Calculated properties

Hf1 O8 Ti2 V1 (P2/m), neutral Li at an interstitial site, 24-atom cell | PBEsol | max. displacement of host atoms: 0.339 Å
Ge2 S1 Te1 (Pm), neutral Ge interstitial, 32-atom cell | PBEsol | max. displacement of host atoms: 0.813 Å
Cd1 S1 (I4̄m2), neutral S interstitial, under +2% of biaxial strain in the (001) plane, 32-atom cell | PBE | max. displacement of host atoms: 1.093 Å
Al1 N4 Sc3 (Pm3̄m), neutral O at an interstitial site, 32-atom cell | PBEsol | max. displacement of host atoms: 0.528 Å
Mg1 Se2 Zn1 (R3m), neutral Zn interstitial, 28-atom cell | PBEsol | max. displacement of host atoms: 0.277 Å
Mo3 S4 Se1 Te1 (Cm), neutral Te interstitial, 27-atom cell | r²SCAN+D3(BJ) | max. displacement of host atoms: 1.612 Å
K2TaNbO6 (P4/mmm), neutral O interstitial, 30-atom cell | PBEsol | max. displacement of host atoms: 0.314 Å
Pd (I4/mmm), neutral B interstitial, under +1% of biaxial strain in the (001) plane, 27-atom cell | PBEsol | max. displacement of host atoms: 0.097 Å